First-principles data

[rigid-ion Morse (force field)] ZnSnO3 [R3c]: ΔE (vs. Cm phase) = -247.7 meV/atom
[r2SCAN] SnGe [F-43m]: ΔE (vs. Cm phase) = -64.28 meV/atom
[rSCAN] BAlN2 [P3m1]: ΔE (vs. Cm phase) = 36.75 meV/atom
[AM05] MgZnO2 [R-3m]: ΔE (vs. Cm phase) = -50.97 meV/atom
[rSCAN] GaAlN2 [P3m1] (remark: doubtful: it includes the strain energy of another functional's geometry): ΔE (vs. Cm phase) = 2.86 meV/atom
[PBE+D3] InAlN2 [I-42d] (remark: doubtful: it includes the strain energy of another functional's geometry): ΔE (vs. Cm phase) = -64.42 meV/atom
[MACE-MPA-0+D3(BJ) (machine-learned potential)] Cd2SeTe [R3m]: ΔE (vs. Cm phase) = 3.54 meV/atom
[PBE] MgCdTe2 [P-4m2]: ΔE (vs. Cm phase) = -1.94 meV/atom
[PBEsol] 2H-SiC [P63mc]: ΔE (vs. Cm phase) = -848.5 meV/atom
[PBEsol] 2H-GeC: ΔE (vs. Cm phase) = -338.5 meV/atom
[LAK] Ta2O5 [Cmmm] (remark: doubtful: it includes the strain energy of another functional's geometry): ΔE (vs. Cm phase) = -68.63 meV/atom
[LDA] zinc-blende SiGe [F-43m]: ΔE (vs. Cm phase) = 3.25 meV/atom
[LDA] VNbO4 [I-4m2] (remark: doubtful: it includes the strain energy of another functional's geometry): ΔE (vs. Cm phase) = 14.99 meV/atom
[PBEsol] ZnSiO3 [Ibam]: ΔE (vs. Cm phase) = -227.5 meV/atom
[MEAM (force field)] CuZr [R-3m]: ΔE (vs. Cm phase) = 256.9 meV/atom
[LDA] PbSnS2 [R-3m] (remark: doubtful: it includes the strain energy of another functional's geometry): ΔE (vs. Cm phase) = 0.10 meV/atom
[SevenNet-0 (machine-learned potential)] GaAl [Pm-3m]: ΔE (vs. Cm phase) = 37.80 meV/atom
[PBE] CuPt-ordered InGaAs2 [R3m]: ΔE (vs. Cm phase) = 13.29 meV/atom
[r2SCAN] CoAl [R-3m] (remark: doubtful: it includes the strain energy of another functional's geometry): ΔE (vs. Cm phase) = 127.0 meV/atom